First-principles data

Pd1 Pt1 Si2 (space group No. 31), uniaxial strain ∥ [100]: -1% by PBEsol → V/N 14.8 Å^3/atom
La1 Na1 O12 Sr2 Ti4 (space group No. 111), biaxial ε_∥ = +1.6%, (001) plane by r2SCAN+D3(BJ) → V/N 11.9 Å^3/atom
Ag1 Co2 Cu2 (space group No. 12), uniaxial strain ∥ [001]: -2% by PBEsol → lattice constant a 7.926 Å, unit-cell edge length b 3.588 Å, cell length c 5.726 Å, volumetric mass density 9.699 g/cm^3, average nearest-neighbour interatomic distance 2.508 Å, shortest Co nearest-neighbour distance 2.477 Å
KFe2As2 (space group I4/mmm), +1% uniaxial strain along [100] by PBEsol → electronic DOS in a window of about ±0.2 eV centered on the Fermi energy 0.858 states/eV per atom, spin polarisation of the electronic states near the Fermi level -65.41 %, highest spin magnetic moment among all atomic sites 0.788 Bohr magnetons, energy difference ΔE with respect to the unstrained lattice 0.280 meV/atom, uniaxial stress (+ tensile, − compressive) 0.484 GPa